Calculated properties

Co2Si in Pnma by DFT-r2SCAN => current spin polarization P (majority minus minority) 28 %, lowest intraband plasma frequency over all polarization directions 2.56 eV, ħω_p (largest principal component) 3.58 eV, product of bulk resistivity and electron mean free path 17.2 10⁻¹⁶ Ω m², resistivity–mean free path product along the most favorable axis 11.9 10⁻¹⁶ Ω m², ρ_0λ along the worst transport axis 24.0 10⁻¹⁶ Ω m²
calcite-type gallium borate in R-3c, neutral oxygen vacancy by DFT-HSE06 => change in net magnetic moment per vacancy 0.00 Bohr magnetons
Mg4Ti3O10 in C2, ion: Cu, by: interstitial, directions: 1 by HSE06 (on a learned potential's structures, which DFT didn't relax again where its forces were small, with any size correction from that potential's own relaxations, and in HSE06's lattice) => lowest barrier to long-range interstitial Cu migration with the HSE06 hybrid functional 2.57 eV
lead metastannate (PbSnO3) in R-3 by HSE06 with spin-orbit coupling where it matters, over all directions => CBM effective mass 1.29 m₀
KLa2CuMo4O16(11-1) slab in P1 by DFT-r2SCAN => surface energy 0.59 J/m^2
Zn7In2As2Se7 in F222 by DFT-r2SCAN => volume 24.1 A^3/atom
δ-molybdenum mononitride(20-21) slab in P63mc by DFT-PBEsol => surface energy 2.55 J/m^2
Ba2NdAg2 in P4/mbm by DFT-PBEsol => crystallographic density D_x 6.39 g cm⁻³, DOS at the Fermi level 1.06 per eV per atom
BaAuBi(10-13) slab in P63/mmc by r2SCAN+rVV10 => surface energy 0.73 J/m^2
Cs2Ni2C6O15 in P-31c by r2SCAN+U => volume 14.9 A^3/atom
Hf5Pt2Cu3In3Sn2 in C2 by r2SCAN+rVV10 => magnetization M 0.00 Bohr magnetons per atom
Na2PdPtCuAg(010) slab in P21/m by DFT-r2SCAN (remark: on (010), O next to Ag and Na, H to Pt) => r2SCAN H2O* dissociation barrier 0.48 eV, DFT-r2SCAN transition-state energy for bond cleavage in H2O -0.2 eV